According to an independent-particle absorption spectrum (r2SCAN, shifted to HSE06's gap), spinel zinc indate has a computed height of the onset of absorption above the band gap of 0.48 eV, a birefringence at 589 nm of 0.000 and a refractive index at 589 nm of 2.02.

According to an independent-particle absorption spectrum (r2SCAN, shifted to HSE06's gap), Bi3SbTe6 in R3m has a computed height of the onset of absorption above the band gap of 0.16 eV, a birefringence at 589 nm of 0.215 and a refractive index at 589 nm of 6.15.